| Crystal | System | Functional | Remark | Atomic moment of copper by Hirshfeld analysis [μB] | Total spin moment of the cell [μB] |
|---|---|---|---|---|---|
| one Cu atom on free-standing pristine monolayer 1T-PtS2 | where it lands | r2SCAN+rVV10 | the spin state depends on the k-mesh | 0.07 | 1 |
| single Cu atom on free-standing ML 1T-TiS₂ with a top-bottom S vacancy pair at the shortest possible separation | at its most stable site | r2SCAN+rVV10 | the spin state depends on the k-mesh | 0.01 | 5 |
| isolated Cu atom on suspended defect-free single-layer 2H-WSe₂, strained 6% biaxially in tension | at its adsorption site | r2SCAN+rVV10 | the spin state depends on the k-mesh | 0.00 | 1 |